First-principles data

Q: What does a collision-limit estimate on PBE0-D3(BJ) give for the gas-phase reaction Fe(iPr-amd)2 → Fe(iPr-amd) + iPr-amd (iPr-amd: N,N'-diisopropylacetamidinato) (remark: not checked against measurements; a ground state's spin is unsure)?
A: The log10 of the upper-bound first-order rate constant (s⁻¹) in the high-pressure limit at 200 °C is -23.6, the log10 of the upper-bound first-order rate constant (s⁻¹) in the high-pressure limit at 300 °C is -15.7 and the log10 of the upper-bound first-order rate constant (s⁻¹) in the high-pressure limit at 400 °C is -10.2.

Task: estimate the a collision-limit estimate on CCSD(T)//PBE0-D3(BJ) result for the gas-phase reaction SbMe2(NEtMe) → SbMe2 + NEtMe (remark: not checked against measurements).
Answer: log10 of the upper-bound first-order rate constant (s⁻¹) in the high-pressure limit at 200 °C -5.1, log10 of the upper-bound first-order rate constant (s⁻¹) in the high-pressure limit at 300 °C -0.8 and log10 of the upper-bound first-order rate constant (s⁻¹) in the high-pressure limit at 400 °C 2.2

Q: What does a collision-limit estimate on ωB97M-V//PBE0-D3(BJ) give for the gas-phase reaction [AlMe2(NMe2)]2 → 2 AlMe2(NMe2) (remark: not checked against measurements)?
A: The log10 of the upper-bound first-order rate constant (s⁻¹) in the high-pressure limit at 200 °C is -4.5, the log10 of the upper-bound first-order rate constant (s⁻¹) in the high-pressure limit at 300 °C is -0.3 and the log10 of the upper-bound first-order rate constant (s⁻¹) in the high-pressure limit at 400 °C is 2.7.

Task: estimate the a collision-limit estimate on PBE0-D3(BJ) result for the gas-phase reaction GaCl2(NMe2) → GaCl2 + NMe2 (remark: not checked against measurements).
Answer: log10 of the upper-bound first-order rate constant (s⁻¹) in the high-pressure limit at 200 °C -12.7, log10 of the upper-bound first-order rate constant (s⁻¹) in the high-pressure limit at 300 °C -7.1 and log10 of the upper-bound first-order rate constant (s⁻¹) in the high-pressure limit at 400 °C -3.1